Calculated properties

Mg2In2Te5 (No. 164) was studied in r²SCAN+rVV10 shifted to the HSE06 gap, where its long-wavelength limit of the optical refractive index n∞ equals 2.88, its ε∞ equals 8.30, its index of refraction at 589 nm equals 3.45, its static electronic birefringence equals 0.333, its birefringence at 589 nm equals 0.783 and its photon energy at which the direct absorption coefficient reaches 1 μm⁻¹ equals 1.55 eV.